Computed values

Task: estimate the DFT-r2SCAN result for a Ga atom (with a share of the trapped electrons; neighbours O at 1.84, 1.84 and 2.00 Å; nearest metal Ga at 2.42 Å; 3.32 Å from the defect) at interstitial H (charge -1; as a hydroxyl; nearest metals Zn at 2.5 Å, Ga at 2.7 Å, In at 2.9 Å, Ga at 3.3 Å and Ga at 3.6 Å) in low-density a-InGaZnO$_4$ (ρ = 5.24 g/cm³) (remark: not checked against measurements; a learned potential made the glass; metals trap two of the electrons, and in HSE06 such forms are almost never as stable as charge +1; includes a lasting rearrangement of the glass; without the cell's charged background, about 0.2 eV higher per unit of positive charge; with the core hole its sign may differ).
Answer: initial-state Ga 1s core-level binding energy shift relative to the Ga average in the defect-free film 0.09 eV and defect-induced initial-state shift in the Ga 1s binding energy of the same atom 0.02 eV

Q: What does DFT-r2SCAN give for a Ga atom (bonded to 4 O and 1 H; to 5 O without the defect; 1.78 Å from the defect) at an O vacancy holding one H (charge -1; as H on metal; the missing O was bonded to 3 Ga; nearest metals Ga at 1.8 Å, Ga at 1.9 Å, Ga at 2.4 Å, Ga at 3.3 Å and Ga at 3.6 Å) in Ga$_2$O$_3$ in the amorphous phase (remark: not checked against measurements; a learned potential made the glass; metals trap two of the electrons, and in HSE06 such forms are almost never as stable as charge +1; without the cell's charged background, about 0.2 eV higher per unit of positive charge; with the core hole its sign may differ)?
A: The initial-state Ga 1s core-level binding energy shift relative to the Ga average in the defect-free film is 0.49 eV and the defect-induced initial-state shift in the Ga 1s binding energy of the same atom is 0.58 eV.